Simulation summary

We ran r2SCAN on Hg2SSe (R3m) (R3m order with 12% unlike pairs) and found that its energy of formation is -0.21 eV per atom.